Simulation summary

| crystal | symmetry | system | theory | remark | energy of substitution [eV] |
|---|---|---|---|---|---|
| orthorhombic cadmium diphosphide | - | tellurium substituting for phosphorus (site 2 of 2), 1 in 16 | PBEsol | - | 1.32 |
| Sr3Pt7Au2 | C2/m | Ag substituting for Au, 1 in 6 | BEEF-vdW | doubtful: it includes the strain energy of another functional's geometry | 0.21 |
| diniobium carbide (Nb₂C) | P-3m1, #164 | cadmium substituting for niobium, 1 in 18 | PBEsol | - | 2.82 |
| SnTi₃ | Pm-3m, #221 | lead substituting for titanium, 1 in 24 | r²SCAN | - | 0.82 |
| MgGa2SnN4 | I-42m | In substituting for Sn, 1 in 4 | r²SCAN | - | 1.64 |
| magnesium aluminate spinel | - | lutetium substituting for magnesium, 1 in 8 | HSE06 | doubtful: it includes the strain energy of another functional's geometry | 3.06 |
| rock-salt lead selenide | Fm-3m, #225 | tantalum substituting for lead, 1 in 16 | PBEsol | doubtful | 2.14 |
| ordered Mg₀.₇₅Hg₀.₂₅Se | P-43m, #215 | thallium substituting for mercury, 1 in 4 | r²SCAN | - | 0.47 |
| GaNb₆Ti | Amm2, #38 | molybdenum substituting for titanium, 1 in 4 | PBEsol | - | 0.23 |
| Ag₂GeTe₃ | Cc, #9 | niobium substituting for germanium, 1 in 6 | r²SCAN | - | -0.26 |
| YKSiS₄ | P2₁, #4 | zirconium substituting for yttrium, 1 in 4 | r2SCAN+D3(BJ) | - | 2.33 |
| SbTaO₄ | Pnna, #52 | tin substituting for tantalum, 1 in 8 | HSE06 | doubtful: it includes the strain energy of another functional's geometry | 6.98 |
| Pt3ZrTeSe7 | P3m1 | S substituting for Se (site 7 of 7), 1 in 21 | HSE06+D3(BJ) | - | -0.04 |
| Al₇GaP₇As | Cm, #8 | tin substituting for aluminum (site 1 of 7), 1 in 14 | rev-vdW-DF2 | doubtful: the cell isn't fully relaxed | 2.29 |
| zinc-blende InAs | F-43m | P substituting for As, 1 in 16 | r²SCAN | - | 0.07 |
| ordered YAs₀.₂₅Sb₀.₇₅ | Cmmm, #65 | silicon substituting for arsenic, 1 in 4 | r²SCAN | - | 2.40 |